Calculated properties

At the PBEsol level, V substituting for Zn in Cd2ZnSeTe2 (space group Imm2) (1 in 5) (remark: doubtful: the moment doesn't fit the electron count, so bands are partly filled on this k-mesh) shows a net spin magnetic moment per cell of 2.813 Bohr magnetons and a maximum site-projected spin moment of 2.203 Bohr magnetons.
According to HSE06@PBE, ordered Ge₀.₂₅Si₀.₇₅(110) (space group #51) (slab thickness 4.1 Å, H-passivated) has a theoretical direct band gap of 3.762 eV.